oxygen vacancy near the a-HfO2/a-Al2O3 interface, 3-coordinated site (all Al) in amorphous Al2O3, 4.1 Å away from interface 1 by HISS (remark: one site in one model; shallow levels aren't counted; a nearby site is lower; a lower state of another sort isn't counted; a lower structure may be missing) -> equilibrium trap charge state with EF at Ev of a-HfO2 2 e, stable charge state at the CBM of amorphous HfO2 0.00 e